DFT results

Compound & Case & Theory & Remark & Result \\
\hline
unsupported w-AlN(0001) film (P6_3mc, 7 cation layers) & 2×2 cell of 33 Å², terminated by 3 OH⁻ (positive face) and 3 H⁺ (negative face), with 1 Al replaced by La in the middle layers & r²SCAN+rVV10 & not checked against measurements; sensitive to the arrangement of H; the k-mesh can miss a band edge & IE (positive polar face) 4.97 eV; IP (P⁻ surface) 3.33 eV; electron affinity (positive polarization face) 2.44 eV; depth of the conduction band minimum below the vacuum level of the negative polar face 0.80 eV; calculated band gap (counting any surface states) 2.53 eV \\
Pbcn SnO2 (001) slab model (α-PbO2 prototype, 3 cation layers, no substrate) & indices based on a 4.7 × 5.7 × 5.2 Å unit cell, bare surfaces & r²SCAN+rVV10 & the same calculation in HSE06 missed its lab check; the k-mesh can miss a band edge & depth of the bulk valence band maximum below the average of the two surface vacuum levels 8.42 eV \\
unsupported w-AlN(0001) film (P6_3mc, 2 cation layers) & (2×2) surface cell, OH⁻ on the positive face and H⁺ on the negative face, 3 of each added per 33 Å² & r²SCAN+rVV10 & not checked against measurements; it may have no barrier to the lower form; sensitive to the arrangement of H; only metastable; the k-mesh can miss a band edge & IE (positive polar face) 6.38 eV; IP (P⁻ surface) 4.25 eV; electron affinity (positive polarization face) 3.02 eV; depth of the conduction band minimum below the vacuum level of the negative polar face 0.90 eV; calculated band gap (counting any surface states) 3.35 eV \\
unsupported 6-cation-layer (001) slab cleaved from ferroelectric o-HfO2 (Pca21) & polar direction [001], H2O taken up on top and bottom (3 each per 26 Å² cell), faces identified by the polarization of the freshly cut slab & HSE06 on r²SCAN+rVV10 geometries & not checked against measurements; the film left that phase as it relaxed, and what it became depends on the search; some molecules are loosely bound and turn easily; sensitive to the arrangement of H; the k-mesh can miss a band edge & IP (P⁻ surface) 5.62 eV; electron affinity (positive polarization face) 1.69 eV; depth of the conduction band minimum below the vacuum level of the negative polar face 0.80 eV; calculated band gap (counting any surface states) 4.82 eV \\
t-Hf0.5Zr0.5O2 (101) slab in vacuum (P42/nmc, 5 cation layers) & cations ordered in alternating Hf and Zr planes, 3 NH3 added to each face of the 45 Å² surface cell, Miller indices for a 3.6 × 3.6 × 5.2 Å cell & r²SCAN+rVV10 & not checked against measurements; it may have no barrier to the lower form; sensitive to the arrangement of H; only metastable; the k-mesh can miss a band edge & surface ionization potential on the side where the vacuum level lies higher 4.41 eV; electron affinity of the surface with the higher vacuum level 0.69 eV \\
freestanding ZrO2 membrane with (010) faces and 6 cation layers, derived from the centrosymmetric Pbcn polymorph & indexed in a 5.0 × 5.6 × 5.2 Å basis, double-sided H2O adsorption, 1 per side per 26 Å² cell & one-shot HSE06 on r²SCAN+rVV10 orbitals and geometries & not checked against measurements; the Pbcn crystal isn't quite a minimum; it may have no barrier to the lower form; sensitive to the arrangement of H; only metastable; the k-mesh can miss a band edge & ionization energy averaged over both surfaces 8.23 eV; χ (mean of both faces) 2.12 eV; calculated band gap (counting any surface states) 6.10 eV \\
free-standing rutile (P42/mnm) GeO2(101) slab with 6 cation layers & 2×1 periodicity, each surface with 1 × (3 O swapped for 2 N) per 46 Å² cell & r²SCAN+rVV10 & the same calculation in HSE06 missed its lab check; the k-mesh can miss a band edge & depth of the bulk valence band maximum below the average of the two surface vacuum levels 8.23 eV \\
a free-standing (111) film of 6 cation layers cut from polar orthorhombic (Pca21) ZrO2 & polar axis c, with 1 × (OH⁻ added on the positive face and H⁺ added on the negative face), doped with 2 Al for Zr and 1 O vacancy per 46 Å² cell, dopants in the middle layers & r²SCAN+rVV10 & not checked against measurements; sensitive to the arrangement of H; the k-mesh can miss a band edge & IE (positive polar face) 6.53 eV; IP (P⁻ surface) 5.81 eV; electron affinity (positive polarization face) 2.55 eV; depth of the conduction band minimum below the vacuum level of the negative polar face 1.83 eV; calculated band gap (counting any surface states) 3.98 eV \\
a free-standing (-111) film of 6 cation layers cut from monoclinic (P21/c) ZrO2 & bare, doped with 1 Ca for Zr and 1 O vacancy per 44 Å² cell, dopants in the outermost cation layer & r²SCAN+rVV10 & not checked against measurements; the k-mesh can miss a band edge & ionisation energy I for the face near the dopant sites 6.01 eV; ionization potential on the side away from the dopants 6.85 eV; electron affinity χ on the dopant side 2.12 eV; far-side electron affinity 2.95 eV; calculated band gap (counting any surface states) 3.89 eV \\
free-standing rutile (P42/mnm) TiO2(110) slab with 6 cation layers & 2×1 cell, bare, doped with 1 N for O and 1 F for O per 38 Å² cell, dopants in the second cation layer & one-shot HSE06 on r²SCAN+rVV10 orbitals and geometries & not checked against measurements; the k-mesh can miss a band edge & ionisation energy I for the face near the dopant sites 8.16 eV; ionization potential on the side away from the dopants 8.16 eV \\
unsupported w-AlN(10-10) film (P6_3mc, 6 cation layers) & 3×2, bare, 1 Ga for Al per cell (92 Å²), dopants in the topmost cation layer & r²SCAN+rVV10 & not checked against measurements; the k-mesh can miss a band edge & ionisation energy I for the face near the dopant sites 5.87 eV; ionization potential on the side away from the dopants 5.83 eV; electron affinity χ on the dopant side 2.75 eV; far-side electron affinity 2.70 eV; calculated band gap (counting any surface states) 3.12 eV \\
unsupported 6-cation-layer (001) slab cleaved from ferroelectric o-HfO2 (Pca21) & polar axis [001], 1×2 slab with 2 OH⁻ added to the positively poled face and 2 H⁺ to the negatively poled face, 2 Hf replaced by Sm and 1 O removed per 52 Å² cell, Sm in the outermost cation layer of the negatively poled face & r²SCAN+rVV10 & not checked against measurements; sensitive to the arrangement of H; the k-mesh can miss a band edge; 4f levels left out & IP (P⁻ surface) 6.56 eV; depth of the conduction band minimum below the vacuum level of the negative polar face 2.15 eV \\